DFT results

Sc2InN3 (P-3m1) by PBE → mean electron effective mass 0.52 electron masses
BaY2Ta2O9 (I4/mmm), P = 4 GPa by vdW-DF-cx → mean electron effective mass 0.41 electron masses
NaAuC2N2 (R-3), P = 7.5 GPa by r2SCAN+rVV10 → mean electron effective mass 0.06 electron masses
SnSiO4 (Pc), (001)-plane biaxial strain: +1% by r2SCAN → mean electron effective mass 0.61 electron masses
MgZn5O6 (C222), +3% uniaxial deformation along [001], cell otherwise fixed by PBEsol → mean electron effective mass 0.17 electron masses
K5TeCl3 (P-62m) by LDA → mean electron effective mass 0.40 electron masses
HfSn3O8 (Pmmm), P = 6 GPa by PBE → mean electron effective mass 0.21 electron masses
PbZrO3 (Amm2), -0.8% biaxial strain in the (001) plane by r2SCAN → mean electron effective mass 0.36 electron masses
BaSnN2C2S2Cl2 (Pm), (001) in-plane biaxial strain of +1.6%, no out-of-plane cell relaxation by PBE → mean electron effective mass 0.94 electron masses
Na2OsO4 (P-62m), (0001)-plane biaxial strain: -3.6% by PBE (remark: doubtful: the gap is so narrow that the bands may be inverted) → mean electron effective mass 8.12 electron masses
MgZnO2 (P-6m2), (10-10)-plane biaxial strain: -1.5% by PBE+U → mean electron effective mass 0.26 electron masses
Ta2O5 (Cmmm), +1% biaxial strain in the (100) plane, other dimensions held by r2SCAN+rVV10 (remark: doubtful) → mean electron effective mass 0.43 electron masses
Sc4O3Se3 (P2/m) by PBE → mean electron effective mass 0.51 electron masses
Hf3Zr2O10 (I4/mmm) by PBEsol → mean electron effective mass 0.92 electron masses
CdSb4Te7 (P-3m1) by r2SCAN+rVV10 (remark: doubtful: the gap is so narrow that the bands may be inverted) → mean electron effective mass 0.16 electron masses
tungsten disulfide (P6_3/mmc), uniaxial strain ∥ [11-20]: -2.4% by GFN1-xTB (tight binding) (remark: doubtful) → mean electron effective mass 0.82 electron masses
ZrSi3C4 (P3m1) by PBEsol → mean electron effective mass 1.26 electron masses
NaBiHfTiO6 (F-43m) by r2SCAN (remark: doubtful) → mean electron effective mass 0.30 electron masses
cadmium metagermanate (R-3c), (0001) in-plane biaxial strain of +2%, no out-of-plane cell relaxation by r2SCAN → mean electron effective mass 0.19 electron masses
ScInO3 (R3c) by r2SCAN → mean electron effective mass 0.40 electron masses
SnGeSi2O8 (Immm), uniaxial strain ∥ [100]: -1% by PBEsol → mean electron effective mass 0.31 electron masses
LiPb2O6I (Fm-3m), (111)-plane biaxial strain: -3% by PBE → mean electron effective mass 0.86 electron masses
spinel nickel germanate, (001)-plane biaxial strain: +0.75% by mBJ → mean electron effective mass 0.42 electron masses
BaSrHf2O6 (Pmm2), (100)-plane biaxial strain: +3% by PBE+rVV10L → mean electron effective mass 0.59 electron masses